crystal, theory, remark, total thermal conductivity at 300 K [W/(m K)], electronic thermal conductivity at 300 K [W/(m K)], vibrational thermal conductivity at 300 K [W/(m K)]
amorphous W51Hf39Ni10, r²SCAN, a learned potential made the glass; some cells are partly ordered; this method failed its lab check, 5.05, 4.53, 0.52
melt-quenched amorphous Cu21Mg23N28Ti28, r²SCAN, a learned potential made the glass; the alloy has partly unmixed; some cells are partly ordered; this method failed its lab check, 3.54, 2.94, 0.60
amorphous Ni67W17Zr16, r²SCAN, a learned potential made the glass; some cells are partly ordered; this method failed its lab check, 5.43, 4.76, 0.68
a-Cu70Si12Zr18, r²SCAN, a learned potential made the glass; this method failed its lab check, 5.19, 4.50, 0.68
a-Al20Ni64P16, r²SCAN, a learned potential made the glass; this method failed its lab check, 5.52, 4.77, 0.75
amorphous Ta79Cu15Ti6, r²SCAN, a learned potential made the glass; some cells are partly ordered; this method failed its lab check, 5.50, 4.99, 0.51
amorphous Ni50W30B20, r²SCAN, a learned potential made the glass; this method failed its lab check, 5.21, 4.61, 0.60
a-W0.5Ir0.4Au0.1, r²SCAN, a learned potential made the glass; some cells are partly ordered; this method failed its lab check, 5.11, 4.53, 0.58
amorphous W48Zr38Al14, r²SCAN, a learned potential made the glass; this method failed its lab check, 5.11, 4.62, 0.49
a-Au31B18Ni44P7, r²SCAN, a learned potential made the glass; this method failed its lab check, 5.69, 5.26, 0.43
a-B12Ni50W38, r²SCAN, a learned potential made the glass; this method failed its lab check, 5.65, 5.06, 0.59
a-Mg29W71, r²SCAN, a learned potential made the glass; the alloy has partly unmixed; some cells are partly ordered; this method failed its lab check, 4.85, 4.40, 0.44
a-B19La14Zr67, r²SCAN, a learned potential made the glass; this method failed its lab check, 4.72, 4.31, 0.41
a-Hf11Ni8Si6W75, r²SCAN, a learned potential made the glass; some cells are partly ordered; this method failed its lab check, 5.26, 4.71, 0.54
a-Ni0.5Ti0.5, r²SCAN, a learned potential made the glass; this method failed its lab check, 4.33, 3.48, 0.85
a-Ni66P7Si27, r²SCAN, a learned potential made the glass; some cells are partly ordered; this method failed its lab check, 5.44, 4.65, 0.79
a-Al12W68Y20, r²SCAN, a learned potential made the glass; the alloy has partly unmixed; this method failed its lab check, 4.57, 4.12, 0.45
a-Mo64Nb36, r²SCAN, a learned potential made the glass; this method failed its lab check, 7.94, 7.10, 0.83
a-Ni26Ti47Zr27, r²SCAN, a learned potential made the glass; this method failed its lab check, 4.83, 4.16, 0.67
a-Ni57Ta43, r²SCAN, a learned potential made the glass; this method failed its lab check, 5.02, 4.46, 0.55
a-Al25B6Ti69, r²SCAN, a learned potential made the glass; some cells are partly ordered; this method failed its lab check, 4.30, 3.47, 0.83
melt-quenched amorphous B37N5Ta5W53, r²SCAN, a learned potential made the glass; this method failed its lab check, 4.66, 4.13, 0.52
amorphous Cu69Hf31, r²SCAN, a learned potential made the glass; this method failed its lab check, 4.90, 4.40, 0.50
a-Al5Hf26Nb18Ti51, r²SCAN, a learned potential made the glass; some cells are partly ordered; this method failed its lab check, 4.82, 4.30, 0.53
a-Mg61Ni7Ta32, r²SCAN, a learned potential made the glass; the alloy has partly unmixed; some cells are partly ordered; this method failed its lab check, 5.71, 5.24, 0.48
melt-quenched amorphous Mo0.5Si0.5, r²SCAN, a learned potential made the glass; this method failed its lab check, 3.91, 3.25, 0.65
amorphous Mo57W43, r²SCAN, a learned potential made the glass; some cells are partly ordered; this method failed its lab check, 7.13, 6.49, 0.64
a-Al0.9Y0.1, r²SCAN, a learned potential made the glass; some cells are partly ordered; this method failed its lab check, 13.7, 12.9, 0.78
a-Ti49W51, r²SCAN, a learned potential made the glass; some cells are partly ordered; this method failed its lab check, 5.32, 4.79, 0.53
a-Al29B12Ni50Si9, r²SCAN, a learned potential made the glass; some cells are partly ordered; this method failed its lab check, 4.99, 4.23, 0.76
a-Y39Zr61, r²SCAN, a learned potential made the glass; some cells are partly ordered; this method failed its lab check, 4.36, 3.84, 0.52
a-Al22W78, r²SCAN, a learned potential made the glass; some cells are partly ordered; this method failed its lab check, 4.80, 4.30, 0.50